Simulation summary

* α-cristobalite SiO2(101) surface with 4.9 single silanols/nm², etch step (*O)3SiF + HBr(g) → (*O)2SiBrF + *OH (HBr breaking the Si-O back bond), 1.63 nm² slab model: transition-state theory on HSE06-D3(BJ)//r2SCAN+rVV10 with a CCSD(T) cluster correction (remark: r2SCAN+rVV10 missed its lab check on barriers) log10 reaction rate (s⁻¹ per free site, from gas, 1 Torr, 25 °C) -20.6, log10 reaction rate (s⁻¹ per free site, from gas, 1 Torr, 250 °C) -10.9, log10 reaction rate (s⁻¹ per free site, from gas, 1 Torr, 600 °C) -5.6, log10 of the rate constant in s⁻¹ for reaction from the adsorbed state at 25 °C -15.8, log10 of the rate constant in s⁻¹ for reaction from the adsorbed state at 250 °C -3.9, log10 of the rate constant in s⁻¹ for reaction from the adsorbed state at 600 °C 2.4
* otherwise clean GaN(10-10) surface, reaction Al(CH3)3(g) + NH2* → NH(Al(CH3)2)* + CH4(g) (exchange with a surface group; the two bonds swap partners) at a surface Ga atom, next to an H-covered N atom, in-plane cell area 1.32 nm²: transition-state theory on ωB97M-V//r2SCAN+rVV10 (remark: not checked against measurements) base-10 logarithm of the per-site rate (s⁻¹, per free site) of barrier crossing from the gas at 1 Torr and 700 °C 1.5, base-10 logarithm of the per-site rate (s⁻¹, per free site) of barrier crossing from the gas at 1 Torr and 900 °C 1.2, base-10 logarithm of the per-site rate (s⁻¹, per free site) of barrier crossing from the gas at 1 Torr and 1100 °C 1.1, log10 of the rate constant in s⁻¹ from the adsorbed state at 700 °C 4.6, log10 of the rate constant in s⁻¹ from the adsorbed state at 900 °C 6.2, log10 of the rate constant in s⁻¹ from the adsorbed state at 1100 °C 7.4
* OH-terminated anatase TiO2(001) with 4.7 terminal OH groups per nm², reaction O-H* + InMe3 → O-InMe2* + CH4 (first ligand exchange), lateral cell area of 1.28 nm²: transition-state theory on ωB97M-V//r2SCAN+rVV10 (remark: r2SCAN+rVV10 missed its lab check on barriers) base-10 logarithm of the per-site rate (s⁻¹, per free site) of barrier crossing from the gas at 1 Torr and 100 °C 4.2, base-10 logarithm of the per-site rate (s⁻¹, per free site) of barrier crossing from the gas at 1 Torr and 200 °C 3.3, base-10 logarithm of the per-site rate (s⁻¹, per free site) of barrier crossing from the gas at 1 Torr and 300 °C 2.6, base-10 logarithm of the per-site rate (s⁻¹, per free site) of barrier crossing from the gas at 1 Torr and 400 °C 2.2, log10 of the rate constant in s⁻¹ from the adsorbed state at 100 °C 5.6, log10 of the rate constant in s⁻¹ from the adsorbed state at 200 °C 7.2
* strained Si0.5Ge0.5(001)-(2×1):H, lattice-matched in plane to Si (−2.0%), with the reaction site excluded from the H coverage, reaction Ge2H6(g) → GeH3* + GeH3* (dissociative adsorption) at the two atoms of one dimer (bare Ge and bare Ge), lateral cell area of 2.36 nm²: transition-state theory on HSE06-D3(BJ)//r2SCAN+rVV10 (remark: r2SCAN+rVV10 missed its lab check on barriers; one random arrangement of the alloy) base-10 logarithm of the per-site rate (s⁻¹, per free site) of barrier crossing from the gas at 1 Torr and 400 °C -1.2, base-10 logarithm of the per-site rate (s⁻¹, per free site) of barrier crossing from the gas at 1 Torr and 600 °C -0.6, base-10 logarithm of the per-site rate (s⁻¹, per free site) of barrier crossing from the gas at 1 Torr and 800 °C -0.1, base-10 logarithm of the per-site rate (s⁻¹, per free site) of barrier crossing from the gas at 1 Torr and 1000 °C 0.2, log10 of the rate constant in s⁻¹ from the adsorbed state at 400 °C 4.9, log10 of the rate constant in s⁻¹ from the adsorbed state at 600 °C 6.6
* Si(110) surface with each topmost Si atom bonded to one H atom, etch step (*Si)(*SiH)2SiH + HF(g) → (*SiH)2SiHF + *SiH (HF breaking the Si-Si back bond), 1.25 nm² slab model: transition-state theory on rev-vdW-DF2//r2SCAN+rVV10 (remark: r2SCAN+rVV10 missed its lab check on barriers) log10 reaction rate (s⁻¹ per free site, from gas, 1 Torr, 25 °C) -23.5, log10 reaction rate (s⁻¹ per free site, from gas, 1 Torr, 250 °C) -12.0, log10 reaction rate (s⁻¹ per free site, from gas, 1 Torr, 600 °C) -5.8, log10 of the rate constant in s⁻¹ for reaction from the adsorbed state at 25 °C -17.1
* Si(001) 2×1 surface, H-terminated away from the reaction site, with one Ga atom in the nearest top-layer site of the same kind not bonded to the reaction site, reaction Si2H6(g) → SiH3* + SiH3* (dissociative adsorption) at the two atoms of one dimer (bare Si and bare Si), no H bonded to Ga, surface unit cell of 2.36 nm²: transition-state theory on rev-vdW-DF2//r2SCAN+rVV10 (remark: r2SCAN+rVV10 missed its lab check on barriers) base-10 logarithm of the per-site rate (s⁻¹, per free site) of barrier crossing from the gas at 1 Torr and 400 °C 1.2, base-10 logarithm of the per-site rate (s⁻¹, per free site) of barrier crossing from the gas at 1 Torr and 600 °C 1.4, base-10 logarithm of the per-site rate (s⁻¹, per free site) of barrier crossing from the gas at 1 Torr and 800 °C 1.6, base-10 logarithm of the per-site rate (s⁻¹, per free site) of barrier crossing from the gas at 1 Torr and 1000 °C 1.8, log10 of the rate constant in s⁻¹ from the adsorbed state at 400 °C 7.9, log10 of the rate constant in s⁻¹ from the adsorbed state at 600 °C 8.9
* β2 phase of the otherwise clean GaAs(001)-(2×4) surface, reaction AsH3(g) + CH3* → AsH2* + CH4(g) (exchange with a surface group; the molecule's H atom bonds to the surface group's C atom, and the rest of the molecule stays on the surface) at a surface Ga atom at the trench's edge, next to an H-covered As atom, in-plane cell area 2.55 nm²: transition-state theory on HSE06-D3(BJ)//r2SCAN+rVV10 (remark: not checked against measurements) base-10 logarithm of the per-site rate (s⁻¹, per free site) of barrier crossing from the gas at 1 Torr and 400 °C -2.5, base-10 logarithm of the per-site rate (s⁻¹, per free site) of barrier crossing from the gas at 1 Torr and 550 °C -1.6, base-10 logarithm of the per-site rate (s⁻¹, per free site) of barrier crossing from the gas at 1 Torr and 700 °C -0.9, log10 of the rate constant in s⁻¹ from the adsorbed state at 400 °C 1.8, log10 of the rate constant in s⁻¹ from the adsorbed state at 550 °C 3.6, log10 of the rate constant in s⁻¹ from the adsorbed state at 700 °C 4.9
* hydrogen-covered germanium (110) surface, reaction SnCl4(g) + H* → SnCl3* + HCl(g) (exchange with a surface group; the two bonds swap partners) at a surface Ge atom, lateral cell area of 1.36 nm²: transition-state theory on rev-vdW-DF2//r2SCAN+rVV10 (remark: not checked against measurements) base-10 logarithm of the per-site rate (s⁻¹, per free site) of barrier crossing from the gas at 1 Torr and 300 °C -7.2, base-10 logarithm of the per-site rate (s⁻¹, per free site) of barrier crossing from the gas at 1 Torr and 400 °C -5.8, base-10 logarithm of the per-site rate (s⁻¹, per free site) of barrier crossing from the gas at 1 Torr and 500 °C -4.7, log10 of the rate constant in s⁻¹ from the adsorbed state at 300 °C 1.7, log10 of the rate constant in s⁻¹ from the adsorbed state at 400 °C 3.4, log10 of the rate constant in s⁻¹ from the adsorbed state at 500 °C 4.6
* amorphous Si3N4 with 4.3 NH2 and 4.3 NH per nm², etch step (*N)2Si(OH)2 + H2O(g) → (*N)Si(OH)3 + *NH (H2O breaking the Si-N back bond; once the site has reacted with 1 H2O), at the Si that starts bonded to O at 1.63, O at 1.66, N at 1.75 and N at 1.79 Å, whose 1.75 Å bond breaks, 1.16 nm² cell: transition-state theory on HSE06-D3(BJ)//r2SCAN+rVV10 (remark: r2SCAN+rVV10 missed its lab check on barriers; its edge-sharing tetrahedra may be unusually reactive; one patch of a glass that a learned potential made; one site of one small amorphous model; the surface is metastable, as it has a lower form) log10 reaction rate (s⁻¹ per free site, from gas, 1 Torr, 25 °C) -20.3, log10 reaction rate (s⁻¹ per free site, from gas, 1 Torr, 250 °C) -11.1, log10 reaction rate (s⁻¹ per free site, from gas, 1 Torr, 600 °C) -6.1, log10 of the rate constant in s⁻¹ for reaction from the adsorbed state at 25 °C -18.3, log10 of the rate constant in s⁻¹ for reaction from the adsorbed state at 250 °C -5.4, log10 of the rate constant in s⁻¹ for reaction from the adsorbed state at 600 °C 1.4
* 4H-polytype SiC(000-1) otherwise covered by H, reaction SiH2(g) + CH3* → CH2(SiH3)* (insertion in a surface bond) at a surface C atom, next to an H-covered C atom, in-plane cell area 0.98 nm²: transition-state theory on RPBE//r2SCAN+rVV10 (remark: not checked against measurements; a structure isn't fully relaxed) base-10 logarithm of the per-site rate (s⁻¹, per free site) of barrier crossing from the gas at 1 Torr and 1100 °C 0.0, base-10 logarithm of the per-site rate (s⁻¹, per free site) of barrier crossing from the gas at 1 Torr and 1350 °C 0.5, base-10 logarithm of the per-site rate (s⁻¹, per free site) of barrier crossing from the gas at 1 Torr and 1600 °C 0.9
* pristine monoclinic HfO2(-111), etch step CF4(g) → CF3 (on 1 O) + F (on 1 Hf) (CF4 breaking its C-F bond), A = 1.31 nm² per surface cell: transition-state theory on r2SCAN+rVV10 (remark: not checked against measurements) log10 of the rate per empty site in s⁻¹ for gas-phase reactant at 1 Torr crossing the barrier at 25 °C -24.9, log10 of the rate per empty site in s⁻¹ for gas-phase reactant at 1 Torr crossing the barrier at 250 °C -13.3, log10 of the rate per empty site in s⁻¹ for gas-phase reactant at 1 Torr crossing the barrier at 600 °C -6.9, log10 of the rate constant (s⁻¹) from the adsorbed state at 25 °C -21.0, log10 of the rate constant (s⁻¹) from the adsorbed state at 250 °C -6.7, log10 of the rate constant (s⁻¹) from the adsorbed state at 600 °C 0.9
* clean Mo(110), etch step CHF3(g) → CHF2 (on 3 Mo) + F (on 3 Mo) (CHF3 breaking its C-F bond), A = 1.12 nm² per surface cell: transition-state theory on RPBE//r2SCAN+rVV10 (remark: not checked against measurements) log10 of the rate per empty site in s⁻¹ for gas-phase reactant at 1 Torr crossing the barrier at 25 °C -18.1, log10 of the rate per empty site in s⁻¹ for gas-phase reactant at 1 Torr crossing the barrier at 250 °C -8.9, log10 of the rate per empty site in s⁻¹ for gas-phase reactant at 1 Torr crossing the barrier at 600 °C -3.8
* fivefold-coordinated site on GaF3(01-12), ligand transfer F* + SiHCl(CH3)2 → Cl* + SiHF(CH3)2, which hands Cl to a top Ga atom (originally bonded to 5 F), A = 2.01 nm² per surface cell: transition-state theory on HSE06-D3(BJ)//r2SCAN+rVV10 (remark: r2SCAN+rVV10 missed its lab check on barriers) log10 of the rate per empty site in s⁻¹ for gas-phase reactant at 1 Torr crossing the barrier at 250 °C 4.4, log10 of the rate per empty site in s⁻¹ for gas-phase reactant at 1 Torr crossing the barrier at 350 °C 3.7, log10 of the rate constant (s⁻¹) from the adsorbed state at 150 °C 6.1, log10 of the rate constant (s⁻¹) from the adsorbed state at 250 °C 7.3, log10 of the rate constant (s⁻¹) from the adsorbed state at 350 °C 8.0
* bare tetragonal SrTiO3(001), TiO2-ended, etch step CF4(g) → CF2 (on 1 O) + 2 F (each on 1 Ti) (CF4 breaking its C-F bond), 1.21 nm² cell: transition-state theory on RPBE//r2SCAN+rVV10 (remark: not checked against measurements) log10 of the rate per empty site in s⁻¹ for gas-phase reactant at 1 Torr crossing the barrier at 25 °C -42.7, log10 of the rate per empty site in s⁻¹ for gas-phase reactant at 1 Torr crossing the barrier at 250 °C -23.7, log10 of the rate per empty site in s⁻¹ for gas-phase reactant at 1 Torr crossing the barrier at 600 °C -13.3
* fluorinated α-Al2O3 (0001) surface with an F coverage of 10.2 nm⁻², ligand transfer F* + SiHCl(CH3)2 → Cl* + SiHF(CH3)2, which hands Cl to a top Al atom (originally bonded to 2 O and 2 F), A = 1.37 nm² per surface cell: transition-state theory on RPBE//r2SCAN+rVV10 (remark: r2SCAN+rVV10 missed its lab check on barriers; the starting site has a lower form) log10 of the rate per empty site in s⁻¹ for gas-phase reactant at 1 Torr crossing the barrier at 150 °C -8.0, log10 of the rate per empty site in s⁻¹ for gas-phase reactant at 1 Torr crossing the barrier at 250 °C -6.4, log10 of the rate per empty site in s⁻¹ for gas-phase reactant at 1 Torr crossing the barrier at 350 °C -5.2